First-principles data

- N at the asymmetric 52.2° grain boundary (3 -4 0)/(2 -11 10) (Σ75) in fcc Rh, minimum-energy arrangement found, solute density 3.69 atoms nm⁻²: r²SCAN (remark: not checked against measurements; the solute changed the boundary's structure; a lower structure may exist) mean solute segregation energy relative to the most stable bulk Rh site (negative for binding) -1.34 eV